Relaxed structures from a DFT study of Ge at the Σ13 (31-40)[0001] symmetric tilt grain boundary in hcp Ru

They can include metastable forms and reference structures, such as a clean host or a free molecule. Learned potentials proposed many of the starting structures, and made any amorphous part.

A slab (1 Ge and 144 Ru atoms, net moment 3.8 μB), relaxed in r2SCAN with the first 24 atoms held:
145
Lattice="8.5247 0 0 4.2623 9.7498 0 0 0 35.93" pbc="T T F"
Ru 5.33 7.684 16.009
Ru 9.592 7.684 16.009
Ru 3.198 2.045 16.14
Ru 7.461 2.045 16.14
Ru 1.067 0.569 16.972
Ru 5.33 0.569 16.972
Ru 3.198 4.705 17.089
Ru 7.461 4.705 17.089
Ru 5.33 3.214 17.297
Ru 9.592 3.214 17.297
Ru 3.198 7.139 17.406
Ru 7.461 7.139 17.406
Ru 3.198 2.265 18.526
Ru 7.461 2.265 18.526
Ru 5.33 8.091 18.634
Ru 9.592 8.091 18.634
Ru 7.461 9.581 18.842
Ru 11.723 9.581 18.842
Ru 5.33 5.447 18.957
Ru 9.592 5.447 18.957
Ru 3.198 6.922 19.791
Ru 7.461 6.922 19.791
Ru 5.33 2.812 19.922
Ru 9.592 2.812 19.922
Ru 5.329 7.522 6.5
Ru 9.592 7.521 6.5
Ru 3.197 1.688 6.7
Ru 7.459 1.688 6.7
Ru 1.066 0.05 7.06
Ru 5.328 0.051 7.06
Ru 3.198 4.258 7.247
Ru 7.46 4.258 7.247
Ru 5.329 2.834 7.649
Ru 9.591 2.834 7.649
Ru 3.196 6.953 7.862
Ru 7.459 6.952 7.862
Ru 5.329 5.445 8.273
Ru 9.592 5.445 8.273
Ru 7.46 9.542 8.494
Ru 11.722 9.542 8.494
Ru 5.328 8.072 8.981
Ru 9.591 8.072 8.981
Ru 3.198 2.462 9.142
Ru 7.46 2.462 9.142
Ru 1.067 0.968 9.569
Ru 5.329 0.968 9.569
Ru 3.198 5.079 9.764
Ru 7.461 5.078 9.764
Ru 5.329 3.585 10.224
Ru 9.591 3.585 10.224
Ru 7.46 7.689 10.482
Ru 11.723 7.688 10.482
Ru 5.33 6.185 10.864
Ru 9.592 6.185 10.864
Ru 3.198 0.563 11.078
Ru 7.46 0.563 11.078
Ru 5.329 8.826 11.578
Ru 9.591 8.827 11.578
Ru 3.198 3.193 11.772
Ru 7.46 3.193 11.772
Ru 1.067 1.683 12.152
Ru 5.329 1.683 12.152
Ru 3.198 5.81 12.367
Ru 7.46 5.81 12.367
Ru 5.329 4.322 12.872
Ru 9.591 4.322 12.872
Ru 7.46 8.441 13.09
Ru 11.722 8.441 13.091
Ru 5.329 6.936 13.441
Ru 9.592 6.936 13.441
Ru 3.198 1.294 13.648
Ru 7.46 1.294 13.648
Ru 5.329 9.572 14.221
Ru 9.591 9.572 14.221
Ru 3.198 3.932 14.377
Ru 7.46 3.932 14.377
Ru 1.067 2.424 14.729
Ru 5.33 2.424 14.73
Ru 3.198 6.527 14.931
Ru 7.46 6.527 14.93
Ru 5.329 5.077 15.479
Ru 9.591 5.077 15.479
Ru 7.461 9.199 15.752
Ru 11.723 9.199 15.752
Ru 3.198 4.327 20.182
Ru 7.46 4.327 20.181
Ru 1.067 0.204 20.454
Ru 5.329 0.205 20.454
Ru 3.198 1.653 21.001
Ru 7.46 1.654 21.002
Ru 5.33 7.301 21.202
Ru 9.591 7.301 21.202
Ru 7.46 8.809 21.557
Ru 11.722 8.81 21.557
Ru 5.33 4.697 21.712
Ru 9.591 4.697 21.712
Ru 3.198 6.167 22.282
Ru 7.46 6.167 22.281
Ru 1.066 2.062 22.492
Ru 5.33 2.062 22.492
Ru 3.198 3.565 22.842
Ru 7.46 3.566 22.844
Ru 5.328 9.2 23.06
Ru 9.591 9.2 23.061
Ru 3.198 0.937 23.564
Ru 7.46 0.937 23.567
Ru 5.33 6.561 23.772
Ru 9.591 6.561 23.772
Ru 7.46 8.069 24.157
Ru 11.722 8.068 24.155
Ru 5.327 3.951 24.361
Ru 9.592 3.951 24.361
Ru 3.198 5.444 24.837
Ru 7.46 5.44 24.851
Ru 1.069 1.313 25.07
Ru 5.327 1.313 25.07
Ru 3.198 2.817 25.467
Ru 7.46 2.814 25.466
Ru 5.325 8.45 25.705
Ru 9.595 8.45 25.705
Ru 3.198 0.193 26.163
Ru 7.46 0.203 26.167
Ru 5.327 5.838 26.365
Ru 9.593 5.837 26.365
Ru 7.46 7.33 26.797
Ru 11.722 7.322 26.794
Ru 5.332 3.202 26.969
Ru 9.587 3.202 26.969
Ru 3.197 4.696 27.397
Ru 7.459 4.678 27.407
Ru 1.074 0.585 27.66
Ru 5.322 0.585 27.661
Ru 3.197 2.061 28.065
Ru 7.458 2.06 28.06
Ru 5.316 7.718 28.287
Ru 9.603 7.716 28.287
Ru 7.46 9.127 28.676
Ru 11.722 9.14 28.693
Ru 5.358 4.989 28.884
Ru 9.562 4.991 28.884
Ru 7.458 6.569 29.239
Ru 3.199 6.575 29.269
Ru 5.345 2.583 29.462
Ru 9.572 2.582 29.462
Ge 3.196 4.007 29.957

A slab (1 Ge and 143 Ru atoms, net moment 3.5 μB), relaxed in r2SCAN with the first 24 atoms held:
144
Lattice="8.5247 0 0 4.2623 9.7498 0 0 0 35.93" pbc="T T F"
Ru 5.33 7.684 16.009
Ru 9.592 7.684 16.009
Ru 3.198 2.045 16.14
Ru 7.461 2.045 16.14
Ru 1.067 0.569 16.972
Ru 5.33 0.569 16.972
Ru 3.198 4.705 17.089
Ru 7.461 4.705 17.089
Ru 5.33 3.214 17.297
Ru 9.592 3.214 17.297
Ru 3.198 7.139 17.406
Ru 7.461 7.139 17.406
Ru 3.198 2.265 18.526
Ru 7.461 2.265 18.526
Ru 5.33 8.091 18.634
Ru 9.592 8.091 18.634
Ru 7.461 9.581 18.842
Ru 11.723 9.581 18.842
Ru 5.33 5.447 18.957
Ru 9.592 5.447 18.957
Ru 3.198 6.922 19.791
Ru 7.461 6.922 19.791
Ru 5.33 2.812 19.922
Ru 9.592 2.812 19.922
Ru 5.329 7.522 6.499
Ru 9.59 7.522 6.499
Ru 3.197 1.688 6.7
Ru 7.46 1.688 6.7
Ru 1.067 0.05 7.06
Ru 5.329 0.05 7.06
Ru 3.198 4.258 7.247
Ru 7.46 4.258 7.247
Ru 5.329 2.834 7.649
Ru 9.591 2.834 7.649
Ru 3.196 6.953 7.862
Ru 7.459 6.952 7.862
Ru 5.329 5.445 8.273
Ru 9.592 5.445 8.272
Ru 7.46 9.542 8.494
Ru 11.722 9.542 8.494
Ru 5.329 8.072 8.981
Ru 9.591 8.072 8.981
Ru 3.198 2.462 9.142
Ru 7.46 2.462 9.142
Ru 1.067 0.969 9.569
Ru 5.329 0.968 9.569
Ru 3.198 5.079 9.764
Ru 7.461 5.079 9.764
Ru 5.329 3.585 10.224
Ru 9.591 3.585 10.224
Ru 7.46 7.688 10.482
Ru 11.723 7.688 10.482
Ru 5.33 6.185 10.864
Ru 9.592 6.185 10.864
Ru 3.198 0.563 11.078
Ru 7.46 0.563 11.078
Ru 5.329 8.826 11.578
Ru 9.591 8.827 11.578
Ru 3.198 3.193 11.772
Ru 7.46 3.193 11.772
Ru 1.067 1.683 12.152
Ru 5.329 1.683 12.152
Ru 3.198 5.81 12.367
Ru 7.46 5.81 12.367
Ru 5.329 4.322 12.872
Ru 9.591 4.322 12.873
Ru 7.46 8.441 13.09
Ru 11.722 8.441 13.09
Ru 5.329 6.936 13.441
Ru 9.592 6.936 13.441
Ru 3.198 1.294 13.648
Ru 7.46 1.294 13.648
Ru 5.329 9.572 14.221
Ru 9.591 9.572 14.221
Ru 3.198 3.932 14.377
Ru 7.46 3.932 14.377
Ru 1.067 2.424 14.729
Ru 5.33 2.424 14.73
Ru 3.198 6.527 14.931
Ru 7.46 6.527 14.931
Ru 5.329 5.077 15.48
Ru 9.592 5.077 15.479
Ru 7.461 9.199 15.752
Ru 11.723 9.199 15.752
Ru 3.197 4.327 20.184
Ru 7.461 4.327 20.184
Ru 1.067 0.204 20.452
Ru 5.329 0.205 20.453
Ru 3.198 1.654 21.002
Ru 7.461 1.654 21.002
Ru 5.329 7.302 21.203
Ru 9.592 7.299 21.203
Ru 7.461 8.809 21.554
Ru 11.721 8.809 21.555
Ru 5.329 4.697 21.712
Ru 9.592 4.694 21.719
Ru 3.198 6.168 22.282
Ru 7.46 6.168 22.283
Ru 1.067 2.062 22.493
Ru 5.329 2.062 22.492
Ru 3.197 3.566 22.838
Ru 7.461 3.566 22.838
Ru 5.329 9.198 23.054
Ru 9.591 9.2 23.062
Ru 3.195 0.938 23.568
Ru 7.463 0.937 23.568
Ru 5.329 6.565 23.779
Ru 9.592 6.565 23.771
Ru 7.459 8.071 24.157
Ru 11.724 8.071 24.157
Ru 9.592 3.949 24.356
Ru 5.329 3.953 24.356
Ru 3.194 5.441 24.852
Ru 7.464 5.441 24.851
Ru 1.067 1.316 25.086
Ru 5.329 1.313 25.07
Ru 3.198 2.819 25.464
Ru 7.46 2.819 25.463
Ru 5.328 8.464 25.701
Ru 9.591 8.461 25.697
Ru 3.198 0.203 26.166
Ru 7.461 0.204 26.167
Ru 5.329 5.84 26.363
Ru 9.591 5.828 26.393
Ru 7.459 7.329 26.786
Ru 11.723 7.328 26.787
Ru 5.329 3.213 26.944
Ru 9.59 3.242 26.927
Ru 3.211 4.689 27.417
Ru 7.446 4.689 27.416
Ru 1.067 0.56 27.68
Ru 5.329 0.552 27.658
Ru 3.234 2.067 28.066
Ru 7.422 2.067 28.067
Ru 5.328 7.725 28.272
Ru 9.591 7.696 28.287
Ru 7.476 9.126 28.671
Ru 11.706 9.125 28.671
Ru 5.329 4.944 28.893
Ru 9.59 5.039 28.901
Ru 3.224 6.572 29.237
Ru 7.433 6.572 29.237
Ge 9.591 2.535 29.354
Ru 5.327 2.639 29.433

A slab (1 Ge and 143 Ru atoms, net moment 2.1 μB), relaxed in r2SCAN with the first 24 atoms held:
144
Lattice="8.5247 0 0 4.2623 9.7498 0 0 0 35.93" pbc="T T F"
Ru 5.33 7.684 16.009
Ru 9.592 7.684 16.009
Ru 3.198 2.045 16.14
Ru 7.461 2.045 16.14
Ru 1.067 0.569 16.972
Ru 5.33 0.569 16.972
Ru 3.198 4.705 17.089
Ru 7.461 4.705 17.089
Ru 5.33 3.214 17.297
Ru 9.592 3.214 17.297
Ru 3.198 7.139 17.406
Ru 7.461 7.139 17.406
Ru 3.198 2.265 18.526
Ru 7.461 2.265 18.526
Ru 5.33 8.091 18.634
Ru 9.592 8.091 18.634
Ru 7.461 9.581 18.842
Ru 11.723 9.581 18.842
Ru 5.33 5.447 18.957
Ru 9.592 5.447 18.957
Ru 3.198 6.922 19.791
Ru 7.461 6.922 19.791
Ru 5.33 2.812 19.922
Ru 9.592 2.812 19.922
Ge 1.067 1.896 5.325
Ru 5.328 7.472 6.498
Ru 9.589 7.522 6.498
Ru 3.184 1.684 6.677
Ru 7.473 1.684 6.676
Ru 5.329 9.737 7.013
Ru 5.329 0.054 7.051
Ru 3.21 4.275 7.249
Ru 7.448 4.275 7.249
Ru 5.329 2.831 7.635
Ru 9.591 2.872 7.679
Ru 3.191 6.954 7.868
Ru 7.464 6.954 7.868
Ru 5.329 5.447 8.279
Ru 9.591 5.445 8.272
Ru 7.452 9.544 8.482
Ru 11.729 9.543 8.482
Ru 5.329 8.059 8.997
Ru 9.591 8.084 8.981
Ru 3.2 2.474 9.137
Ru 7.458 2.474 9.138
Ru 1.067 0.971 9.563
Ru 5.329 0.974 9.555
Ru 3.198 5.077 9.764
Ru 7.46 5.077 9.764
Ru 5.329 3.582 10.223
Ru 9.591 3.584 10.244
Ru 7.464 7.692 10.488
Ru 11.719 7.692 10.487
Ru 5.329 6.19 10.864
Ru 9.592 6.191 10.858
Ru 3.197 0.564 11.068
Ru 7.461 0.565 11.068
Ru 5.328 8.827 11.573
Ru 9.591 8.831 11.577
Ru 3.2 3.192 11.777
Ru 7.458 3.192 11.778
Ru 1.067 1.683 12.147
Ru 5.329 1.681 12.147
Ru 3.198 5.812 12.368
Ru 7.46 5.813 12.368
Ru 5.328 4.321 12.873
Ru 9.591 4.323 12.873
Ru 7.459 8.442 13.09
Ru 11.723 8.442 13.09
Ru 5.329 6.937 13.443
Ru 9.592 6.939 13.442
Ru 3.197 1.293 13.646
Ru 7.46 1.293 13.646
Ru 5.329 9.573 14.224
Ru 9.591 9.572 14.222
Ru 3.197 3.931 14.374
Ru 7.461 3.931 14.374
Ru 1.067 2.425 14.728
Ru 5.33 2.425 14.729
Ru 3.197 6.529 14.93
Ru 7.461 6.529 14.93
Ru 5.329 5.077 15.479
Ru 9.592 5.079 15.48
Ru 7.461 9.199 15.754
Ru 11.722 9.199 15.753
Ru 3.197 4.327 20.182
Ru 7.461 4.327 20.183
Ru 1.067 0.204 20.451
Ru 5.329 0.206 20.453
Ru 3.198 1.656 21
Ru 7.46 1.655 21
Ru 5.33 7.303 21.202
Ru 9.592 7.298 21.2
Ru 7.462 8.809 21.553
Ru 11.721 8.809 21.553
Ru 5.329 4.698 21.71
Ru 9.592 4.696 21.72
Ru 3.197 6.168 22.283
Ru 7.46 6.168 22.283
Ru 1.067 2.064 22.491
Ru 5.329 2.064 22.489
Ru 3.196 3.568 22.844
Ru 7.463 3.568 22.844
Ru 5.329 9.2 23.054
Ru 9.591 9.196 23.062
Ru 3.196 0.937 23.557
Ru 7.462 0.937 23.558
Ru 5.329 6.563 23.778
Ru 9.591 6.559 23.77
Ru 7.458 8.068 24.158
Ru 11.725 8.068 24.158
Ru 9.591 3.942 24.383
Ru 5.329 3.954 24.357
Ru 3.196 5.438 24.849
Ru 7.462 5.438 24.849
Ru 1.067 1.314 25.077
Ru 5.329 1.312 25.058
Ru 3.193 2.815 25.463
Ru 7.465 2.815 25.462
Ru 5.328 8.474 25.711
Ru 9.591 8.455 25.7
Ru 3.204 0.206 26.152
Ru 7.455 0.207 26.152
Ru 5.329 5.834 26.357
Ru 9.591 5.831 26.382
Ru 7.455 7.329 26.785
Ru 11.727 7.329 26.785
Ru 5.329 3.212 26.949
Ru 9.59 3.204 26.993
Ru 3.202 4.666 27.428
Ru 7.455 4.667 27.429
Ru 5.329 0.555 27.646
Ru 1.066 0.588 27.656
Ru 3.237 2.06 28.036
Ru 7.418 2.06 28.037
Ru 5.329 7.734 28.266
Ru 9.591 7.668 28.286
Ru 7.469 9.158 28.65
Ru 11.713 9.158 28.651
Ru 5.329 4.933 28.887
Ru 9.591 5.069 28.857
Ru 3.252 6.583 29.239
Ru 7.404 6.583 29.238
Ru 5.328 2.604 29.422

A slab (144 Ru atoms, net moment 2.7 μB), relaxed in r2SCAN with the first 24 atoms held:
144
Lattice="8.5247 0 0 4.2623 9.7498 0 0 0 35.93" pbc="T T F"
Ru 5.33 7.684 16.009
Ru 9.592 7.684 16.009
Ru 3.198 2.045 16.14
Ru 7.461 2.045 16.14
Ru 1.067 0.569 16.972
Ru 5.33 0.569 16.972
Ru 3.198 4.705 17.089
Ru 7.461 4.705 17.089
Ru 5.33 3.214 17.297
Ru 9.592 3.214 17.297
Ru 3.198 7.139 17.406
Ru 7.461 7.139 17.406
Ru 3.198 2.265 18.526
Ru 7.461 2.265 18.526
Ru 5.33 8.091 18.634
Ru 9.592 8.091 18.634
Ru 7.461 9.581 18.842
Ru 11.723 9.581 18.842
Ru 5.33 5.447 18.957
Ru 9.592 5.447 18.957
Ru 3.198 6.922 19.791
Ru 7.461 6.922 19.791
Ru 5.33 2.812 19.922
Ru 9.592 2.812 19.922
Ru 1.066 2.048 5.364
Ru 5.33 7.528 6.495
Ru 9.589 7.522 6.492
Ru 3.172 1.681 6.684
Ru 7.486 1.682 6.684
Ru 1.067 0.04 6.957
Ru 5.33 0.064 7.046
Ru 3.202 4.25 7.226
Ru 7.456 4.25 7.226
Ru 5.329 2.823 7.634
Ru 9.591 2.874 7.696
Ru 3.195 6.952 7.862
Ru 7.461 6.952 7.863
Ru 5.329 5.443 8.256
Ru 9.592 5.439 8.274
Ru 7.451 9.544 8.495
Ru 11.731 9.544 8.495
Ru 5.329 8.057 8.994
Ru 9.591 8.088 8.976
Ru 3.197 2.463 9.157
Ru 7.461 2.462 9.158
Ru 1.067 0.968 9.58
Ru 5.329 0.968 9.567
Ru 3.201 5.08 9.762
Ru 7.458 5.08 9.762
Ru 5.329 3.58 10.222
Ru 9.591 3.597 10.263
Ru 7.462 7.687 10.479
Ru 11.721 7.687 10.478
Ru 5.329 6.185 10.863
Ru 9.592 6.19 10.856
Ru 3.199 0.562 11.073
Ru 7.459 0.562 11.073
Ru 5.329 8.827 11.57
Ru 9.591 8.828 11.574
Ru 3.202 3.194 11.773
Ru 7.457 3.194 11.773
Ru 1.067 1.684 12.147
Ru 5.33 1.683 12.149
Ru 3.198 5.812 12.368
Ru 7.46 5.812 12.368
Ru 5.329 4.324 12.87
Ru 9.591 4.326 12.884
Ru 7.459 8.442 13.09
Ru 11.723 8.442 13.09
Ru 5.329 6.935 13.44
Ru 9.592 6.939 13.441
Ru 3.198 1.295 13.647
Ru 7.46 1.295 13.648
Ru 5.329 9.574 14.225
Ru 9.591 9.572 14.222
Ru 3.199 3.932 14.379
Ru 7.458 3.932 14.379
Ru 1.067 2.426 14.73
Ru 5.33 2.424 14.731
Ru 3.199 6.53 14.929
Ru 7.46 6.53 14.929
Ru 5.329 5.079 15.479
Ru 9.592 5.077 15.478
Ru 7.461 9.199 15.753
Ru 11.722 9.199 15.752
Ru 3.197 4.327 20.182
Ru 7.461 4.327 20.183
Ru 1.067 0.204 20.451
Ru 5.329 0.206 20.453
Ru 3.198 1.656 21
Ru 7.461 1.656 21
Ru 5.33 7.302 21.202
Ru 9.592 7.298 21.2
Ru 7.462 8.809 21.553
Ru 11.721 8.809 21.553
Ru 5.329 4.697 21.71
Ru 9.592 4.696 21.72
Ru 3.197 6.168 22.283
Ru 7.46 6.167 22.283
Ru 1.067 2.064 22.491
Ru 5.329 2.064 22.489
Ru 3.196 3.567 22.844
Ru 7.463 3.567 22.844
Ru 5.329 9.199 23.054
Ru 9.591 9.196 23.062
Ru 3.196 0.937 23.557
Ru 7.462 0.937 23.558
Ru 5.329 6.563 23.778
Ru 9.591 6.558 23.77
Ru 7.458 8.068 24.158
Ru 11.725 8.068 24.158
Ru 9.591 3.942 24.383
Ru 5.329 3.954 24.357
Ru 3.196 5.438 24.849
Ru 7.462 5.438 24.849
Ru 1.067 1.314 25.076
Ru 5.329 1.312 25.058
Ru 3.193 2.815 25.463
Ru 7.465 2.815 25.462
Ru 5.328 8.474 25.711
Ru 9.591 8.454 25.7
Ru 3.204 0.206 26.152
Ru 7.455 0.207 26.152
Ru 5.329 5.834 26.357
Ru 9.591 5.831 26.382
Ru 7.455 7.329 26.785
Ru 11.727 7.329 26.785
Ru 5.329 3.212 26.949
Ru 9.59 3.204 26.993
Ru 3.201 4.666 27.428
Ru 7.455 4.666 27.429
Ru 5.329 0.555 27.646
Ru 1.066 0.588 27.656
Ru 3.237 2.059 28.036
Ru 7.418 2.06 28.037
Ru 5.328 7.734 28.266
Ru 9.591 7.668 28.286
Ru 7.469 9.158 28.65
Ru 11.713 9.157 28.651
Ru 5.329 4.933 28.887
Ru 9.591 5.069 28.857
Ru 3.252 6.583 29.239
Ru 7.404 6.583 29.238
Ru 5.328 2.604 29.422
